cubic CN3Nb3Ti (space group Pm-3m) was studied in SevenNet-l3i5 (machine-learned potential), where its E_f equals -1.04 eV per atom.
tetragonal LaO8V2Y (space group I-4m2) was studied in r2SCAN meta-GGA, where its E_f equals -3.32 eV per atom.
trigonal Al3Au2 (space group P-3m1) was studied in DFT (PBEsol), where its E_f equals -0.37 eV per atom.
monoclinic ordered CdS0.25Se0.75 (space group Cm) was studied in HSE06 hybrid DFT, where its E_f equals -0.77 eV per atom.
orthorhombic BaF6Sn2 (space group Immm) was studied in r2SCAN meta-GGA, where its E_f equals -2.90 eV per atom.
trigonal LaY (space group P-3m1) was studied in r2SCAN-L, where its E_f equals 0.03 eV per atom.
Within SCAN, tetragonal AgBiOSe (space group P4/nmm) (remark: doubtful: it includes the strain energy of another functional's geometry) is found to have an E_f of -0.62 eV per atom.
Within MACE-MPA-0 (machine-learned potential), In2Al4P3Sb3 (space group P3m1) is found to have an E_f of -0.24 eV per atom.